formula  space group  method  result
Hf₆CoNi₃Si₆  Cm  r²SCAN  mean Co–neighbor distance (4 nearest neighbors) 2.298 Å; mean Ni–neighbor distance (4 nearest neighbors) 2.318 Å
Mo₆CoNiB₆  C2/m  GGA-PBEsol  mean Co–neighbor distance (4 nearest neighbors) 2.046 Å; mean Ni–neighbor distance (4 nearest neighbors) 2.065 Å
Co₅NiP₃  Amm2  GGA-PBE  mean Co–neighbor distance (4 nearest neighbors) 2.318 Å